DFT results

r2SCAN run on Al8RhIr2, (001) thin film, about 11 Å thick (on the ordered crystal's own axes), with Ga for the outermost Al finished: density of states within about 0.2 eV of the Fermi level = 0.218 states/eV per atom
HSE06 run on NiRhYB2C (100) surface [#119], 5.4 Å film finished: density of states within about 0.2 eV of the Fermi level = 0.272 states/eV per atom
r2SCAN run on NiMnS4 [#12] finished: density of states within about 0.2 eV of the Fermi level = 0.256 states/eV per atom, spin polarisation near the Fermi level = -39.59 %, largest spin moment on one atom = 3.003 μB
PBEsol run on Sn2Ru2Mg (100) surface [#127], 3.7 Å film (remark: doubtful) finished: density of states within about 0.2 eV of the Fermi level = 0.855 states/eV per atom
r2SCAN run on ZrTiMo2C4 [C2/m], (010) surface, 6.2 Å film finished: density of states within about 0.2 eV of the Fermi level = 0.504 states/eV per atom
r²SCAN+SOC run on GaAu2La2 (100) surface [#127], 3.9 Å film finished: density of states within about 0.2 eV of the Fermi level = 0.854 states/eV per atom
r2SCAN run on Nb2Ta2Ti (110) surface [#12], 13.0 Å film finished: density of states within about 0.2 eV of the Fermi level = 1.397 states/eV per atom
r2SCAN run on CuFeZr3 (100) surface [#12], 15.7 Å film finished: density of states within about 0.2 eV of the Fermi level = 0.912 states/eV per atom
PBEsol run on Cr2Mn, (0001) film, about 12 Å thick ({111} on the underlying cubic axes), with Mo for the outermost Cr finished: density of states within about 0.2 eV of the Fermi level = 1.199 states/eV per atom, spin polarisation near the Fermi level = 21.51 %, largest spin moment on one atom = 0.888 μB
r²SCAN+SOC run on Zr3N2 [#160] finished: density of states within about 0.2 eV of the Fermi level = 0.705 states/eV per atom
HSE06 run on Co2HfB2 (100) surface [#139], 5.1 Å film finished: density of states within about 0.2 eV of the Fermi level = 0.375 states/eV per atom
BLYP run on Au4Lu (110) surface [#87], 14.1 Å film finished: density of states within about 0.2 eV of the Fermi level = 0.353 states/eV per atom
r2SCAN run on SrCa2In2Ge [Cmcm], (010) surface, 17.5 Å film finished: density of states within about 0.2 eV of the Fermi level = 0.383 states/eV per atom
vdW-DF run on SrPdSi [P213], (001) surface, 6.5 Å film finished: density of states within about 0.2 eV of the Fermi level = 0.509 states/eV per atom
PBEsol run on Al2La2Se, (11-20) thin film, about 9 Å thick (on the ordered crystal's own axes), with Y for the outermost La finished: density of states within about 0.2 eV of the Fermi level = 0.643 states/eV per atom
HSE06 run on WTaN2 [#36] finished: density of states within about 0.2 eV of the Fermi level = 0.377 states/eV per atom
r2SCAN run on Ni5Mo (10-10) surface [#189], 7.5 Å film finished: density of states within about 0.2 eV of the Fermi level = 1.153 states/eV per atom
HSE06 run on NiMnCaP2 [#119] finished: density of states within about 0.2 eV of the Fermi level = 0.252 states/eV per atom
r²SCAN+D3(BJ)-ATM run on Sc3Zn4Si2 [P-62m], (10-10) surface, 22.2 Å film finished: density of states within about 0.2 eV of the Fermi level = 0.338 states/eV per atom
r²SCAN+SOC run on Sc2AsSe [#166] finished: density of states within about 0.2 eV of the Fermi level = 0.416 states/eV per atom, mean Fermi velocity = 5.604 10⁵ m/s
vdW-DF run on CrRh2 [I41/amd], (001) surface, 22.6 Å film finished: density of states within about 0.2 eV of the Fermi level = 1.033 states/eV per atom, spin polarisation near the Fermi level = 38.82 %, largest spin moment on one atom = 3.050 μB
r2SCAN run on Ru5Nb2Ti3 (101) surface [#123], 9.0 Å film finished: density of states within about 0.2 eV of the Fermi level = 0.661 states/eV per atom
HSE06 run on Nb2TiC3 [C2/m], (010) surface, 14.0 Å film finished: density of states within about 0.2 eV of the Fermi level = 0.280 states/eV per atom
HSE06 run on ScTi2PtN [I4/mcm], (100) surface, 5.7 Å film finished: density of states within about 0.2 eV of the Fermi level = 0.401 states/eV per atom
TM run on fluorite-type FeSi2 (110) surface, 9.4 Å film finished: density of states within about 0.2 eV of the Fermi level = 0.690 states/eV per atom
LDA run on Hf5CoZn4 [P4/mmm], (110) surface, 9.1 Å film finished: density of states within about 0.2 eV of the Fermi level = 0.952 states/eV per atom
PBEsol run on IrCeGe3 [#107] (remark: doubtful) finished: density of states within about 0.2 eV of the Fermi level = 1.813 states/eV per atom
PBEsol run on Ni2CoB (110) surface [#63], 12.9 Å film finished: density of states within about 0.2 eV of the Fermi level = 1.065 states/eV per atom, spin polarisation near the Fermi level = -53.68 %, largest spin moment on one atom = 1.593 μB
PBEsol run on GaCu2Y3Mg3 (10-10) surface [#189], 6.4 Å film finished: density of states within about 0.2 eV of the Fermi level = 1.022 states/eV per atom
HSE06 run on SnIrBaGe (100) surface [#129], 6.3 Å film (remark: doubtful) finished: density of states within about 0.2 eV of the Fermi level = 0.363 states/eV per atom
WC run on NbTi2CN2 (110) surface [#107], 6.4 Å film (remark: doubtful) finished: density of states within about 0.2 eV of the Fermi level = 0.394 states/eV per atom
PBEsol run on Mo7V5 (100) surface [#12], 12.9 Å film (remark: doubtful) finished: density of states within about 0.2 eV of the Fermi level = 0.773 states/eV per atom